[HSE06-D3(BJ)//r²SCAN+rVV10] amorphous Si3N4 with 4.3 NH2 and 4.3 NH per nm², MoCl5 adsorbed on a full inhibitor layer of pivalic acid (bound by tBuCOOH + NH2* → C5H9O2* + NH3; 3.4 per nm²), less one molecule per cell,, 1.16 nm² cell (remark: not checked against measurements; one patch of a glass that a learned potential made; the slab has a lower form): molecular adsorption energy (negative if bound) = -1.20 eV
[r²SCAN+rVV10] bare TiN(100), tetrakis(dimethylamido)hafnium adsorbed on a full inhibitor layer of pyridine (bound by pyridine → C5H4N* + ½ H2; 4.5 per nm²), 1.78 nm² cell (remark: not checked against measurements): molecular adsorption energy (negative if bound) = -0.68 eV
[rev-vdW-DF2//r²SCAN+rVV10] a-Al₂O₃ with a surface OH coverage of 7.2 per nm², tricarbonyl(trimethylenemethane)ruthenium adsorbed on a full inhibitor layer of acetylacetone (enol) (bound by Hacac + OH* → C5H7O2* + H2O; 3.6 per nm²), less one molecule per cell,, supercell area of 1.11 nm² (remark: not checked against measurements; one patch of a glass that a learned potential made; the slab has a lower form): molecular adsorption energy (negative if bound) = -0.36 eV
[optB88-vdW//r²SCAN+rVV10] bare W(110), trichloro(cyclopentadienyl)hafnium adsorbed on a full inhibitor layer of (dimethylamino)trimethylsilane (bound by SiMe3(NMe2) → SiC5H14N* + ½ H2; 2.0 per nm²), less one molecule per cell,, 1.48 nm² cell (remark: not checked against measurements): molecular adsorption energy (negative if bound) = -2.79 eV
[r²SCAN+rVV10] a-SiO₂ with a surface OH coverage of 4.1 per nm², dimethylbis(methylcyclopentadienyl)hafnium adsorbed on a full inhibitor layer of (dimethylamino)trimethylsilane (bound by SiMe3(NMe2) + H* → SiC3H9* + C2H7N; 2.8 per nm²), less one molecule per cell,, supercell area of 1.45 nm² (remark: not checked against measurements; one patch of a glass that a learned potential made; the slab has a lower form): molecular adsorption energy (negative if bound) = -0.83 eV
[HSE06-D3(BJ)//r²SCAN+rVV10] a-HfO₂ with a surface OH coverage of 6.7 per nm², dimethylbis(methylcyclopentadienyl)hafnium adsorbed, supercell area of 1.19 nm² (remark: not checked against measurements; crowded by its periodic images; one patch of a glass that a learned potential made): molecular adsorption energy (negative if bound) = -1.71 eV
[optB88-vdW//r²SCAN+rVV10] clean ruthenium (0001) surface, HfCl4 adsorbed on a full inhibitor layer of bis(dimethylamino)dimethylsilane (bound by SiMe2(NMe2)2 → SiC6H17N2* + ½ H2; 1.9 per nm²), supercell area of 1.57 nm² (remark: not checked against measurements): molecular adsorption energy (negative if bound) = -0.85 eV
[rev-vdW-DF2//r²SCAN+rVV10] amorphous TiO2 with 4.1 OH per nm², HfCl4 adsorbed on a full inhibitor layer of 3-hexyne (bound by hexyne + H* → C6H11*; 2.7 per nm²), less one molecule per cell,, 1.46 nm² cell (remark: not checked against measurements; one patch of a glass that a learned potential made): molecular adsorption energy (negative if bound) = -1.90 eV
[HSE06-D3(BJ)//r²SCAN+rVV10] Si(100) (2×1) reconstructed surface with every dimer atom capped by one H, dimethylbis(methylcyclopentadienyl)hafnium adsorbed, supercell area of 1.18 nm² (remark: not checked against measurements; crowded by its periodic images): molecular adsorption energy (negative if bound) = -0.75 eV
[r²SCAN+rVV10] Cu2O(100) with 5.6 bridging OH per nm² (a model of copper's native oxide), carrying the product of Ru(tmm)(CO)3 → Ru(tmm)(CO)2* + CO, H2 adsorbed, supercell area of 1.43 nm² (remark: not checked against measurements; the precursor's own reaction is doubtful): molecular adsorption energy (negative if bound) = -0.09 eV
[optB88-vdW//r²SCAN+rVV10] clean copper (111) surface, butylamine adsorbed, supercell area of 0.88 nm² (remark: not checked against measurements): molecular adsorption energy (negative if bound) = -1.09 eV
[HSE06-D3(BJ)//r²SCAN+rVV10] wz-CoO(0001) with 5.7 bridging OH nm⁻², as a model of the native oxide on cobalt, bis(cyclopentadienyl)dimethylhafnium adsorbed, supercell area of 1.40 nm² (remark: not checked against measurements): molecular adsorption energy (negative if bound) = -0.86 eV
[rev-vdW-DF2//r²SCAN+rVV10] clean molybdenum (110) surface, tetrakis(dimethylamido)hafnium adsorbed on a full inhibitor layer of bis(dimethylamino)dimethylsilane (bound by SiMe2(NMe2)2 → SiC6H17N2* + ½ H2; 2.0 per nm²), less one molecule per cell,, supercell area of 1.54 nm² (remark: not checked against measurements; the inhibitors move aside, over an unknown barrier): molecular adsorption energy (negative if bound) = -1.05 eV